DFT results

When tetragonal YNb<sub>2</sub>Fe<sub>2</sub> in I4/mmm is calculated with r²SCAN+SOC, the orbital magnetic moment of iron with spins along c is 0.035 Bohr magnetons and the local orbital moment on Fe for spin quantisation along the a axis is 0.031 Bohr magnetons.

When orthorhombic Ba<sub>2</sub>Mn<sub>2</sub>O<sub>5</sub> in Pbam is calculated with r²SCAN+SOC, the orbital moment μ<sub>L</sub> of Mn for b-axis magnetisation is -0.011 Bohr magnetons and the local orbital moment on Mn for spin quantisation along the a axis is -0.009 Bohr magnetons.

When tetragonal NiPt<sub>9</sub>Cu<sub>2</sub> in P4/mmm is calculated with r²SCAN+SOC, the orbital magnetic moment of nickel with spins along c is 0.034 Bohr magnetons and the local orbital moment on Ni for spin quantisation along the a axis is 0.026 Bohr magnetons.

When monoclinic CrMn<sub>4</sub>Ga in C2/m is calculated with r²SCAN+SOC, the orbital contribution to the Cr magnetic moment with spins oriented along [−0.02 0 1] is -0.018 Bohr magnetons and the orbital moment μ<sub>L</sub> of Cr for b-axis magnetisation is -0.017 Bohr magnetons.

When Nb2Co2Pt in P4/mbm is calculated with r²SCAN+SOC, the orbital magnetic moment of cobalt with spins along c is 0.021 Bohr magnetons and the local orbital moment on Co for spin quantisation along the a axis is 0.028 Bohr magnetons.

When rhombohedral La<sub>2</sub>FeSi in R3m is calculated with r²SCAN+SOC, the orbital magnetic moment of iron with spins along c is 0.053 Bohr magnetons.

We ran r²SCAN+SOC on orthorhombic KMnCl<sub>3</sub> (potassium manganese chloride) in Pnma and found that its orbital magnetic moment of manganese with spins along c is 0.005 Bohr magnetons and its local orbital moment on Mn for spin quantisation along the a axis is 0.005 Bohr magnetons.

We ran r²SCAN+SOC on trigonal CsCrVCl<sub>6</sub> in P312 and found that its orbital magnetic moment of chromium with spins along c is -0.016 Bohr magnetons.